Computed values

PBE0-D3(BJ) on a saddle from the learned potential OrbMol-v2 predicts that the gas-phase oxidative addition Ru(C6H6) + CH3CH2I → Ru(C2H5)(C6H6)I (remark: not checked against measurements; DFT didn't confirm this saddle; backside and radical paths weren't searched) has a singlet transition-state energy without ZPE relative to the free reactants of -36.6 kJ mol⁻¹ and a transition-state electronic energy relative to the separated reactants (triplet path) of -48.2 kJ/mol.
PW6B95-D3(BJ) on a saddle from the learned potential OrbMol-v2 gives the vapor-phase abstraction reaction of RhF6 with hydrogen atoms producing RhF5 and HF (remark: not checked against measurements; DFT didn't confirm this saddle) a transition-state electronic energy relative to the separated reactants (triplet path) of 63.4 kJ/mol.
PW6B95-D3(BJ) on a saddle from the learned potential OrbMol-v2 gives the gas-phase oxidative addition CoCp(CO) + N2H4 → Co(NH2)2Cp(CO) (remark: not checked against measurements; DFT didn't confirm this saddle) a singlet transition-state energy without ZPE relative to the free reactants of 129.8 kJ mol⁻¹.
r2SCAN-D4 on a saddle from the learned potential OrbMol-v2 predicts that the gas-phase insertion reaction of SiF2 with TiBr4 giving Ti(SiBrF2)Br3 (remark: not checked against measurements; DFT didn't confirm this saddle) has a TS electronic energy relative to the isolated reactants (singlet surface, step 1 of 2) of -14.6 kJ mol⁻¹ and a TS electronic energy relative to the isolated reactants (singlet surface, step 2 of 2) of -57.3 kJ mol⁻¹.
r2SCAN-D4 on a saddle from the learned potential OrbMol-v2 gives the gas-phase oxidative addition MoCp(CO)(NO) + H2 → MoH2Cp(CO)(NO) (remark: not checked against measurements; DFT didn't confirm this saddle) a TS electronic energy relative to the isolated reactants (singlet surface, step 1 of 2) of -1.3 kJ mol⁻¹ and a TS electronic energy relative to the isolated reactants (singlet surface, step 2 of 2) of -117.4 kJ mol⁻¹.
PBE0-D3(BJ) on a saddle from the learned potential OrbMol-v2 gives the addition channel of the gas-phase MoO2I2 + CH3OH reaction leading to Mo(OHCH2O)(OH)I2 (remark: not checked against measurements; DFT didn't confirm this saddle) a singlet transition-state energy without ZPE relative to the free reactants of 232.0 kJ mol⁻¹.
r2SCAN-D4 on a saddle from the learned potential OrbMol-v2 gives the vapor-phase ligand metathesis of Zn(C2H5)2 with Al(CH3)3 giving Zn(C2H5)(CH3) and Al(C2H5)(CH3)2 (remark: not checked against measurements; DFT didn't confirm this saddle) a singlet transition-state energy without ZPE relative to the free reactants of -59.1 kJ mol⁻¹.
PW6B95-D3(BJ) on a saddle from the learned potential OrbMol-v2 gives the addition channel of the gas-phase MoOCl4 + BH3 reaction leading to MoH(BH2O)Cl4 (remark: not checked against measurements; DFT didn't confirm this saddle) a TS electronic energy relative to the isolated reactants (singlet surface, step 2 of 2) of -20.1 kJ mol⁻¹.
PBE0-D3(BJ) on a saddle from the learned potential OrbMol-v2 predicts that the gas-phase insertion Ru(CH3)Cp(CO)2 + SiH2 → Ru(SiH2CH3)Cp(CO)2 (remark: not checked against measurements; DFT didn't confirm this saddle) has a singlet transition-state energy without ZPE relative to the free reactants of 21.0 kJ mol⁻¹.
ωB97M-V on a saddle from the learned potential OrbMol-v2 gives the gas-phase insertion reaction of SiF2 with WO2Cl2 giving WO2(SiClF2)Cl (remark: not checked against measurements; DFT didn't confirm this saddle) a singlet transition-state energy without ZPE relative to the free reactants of -2.1 kJ mol⁻¹.
PBE0-D3(BJ) on a saddle from the learned potential OrbMol-v2 predicts that the addition channel of the gas-phase MoO2I2 + NH3 reaction leading to Mo(NH2O)(OH)I2 (remark: not checked against measurements; DFT didn't confirm this saddle) has a singlet transition-state energy without ZPE relative to the free reactants of 332.5 kJ mol⁻¹.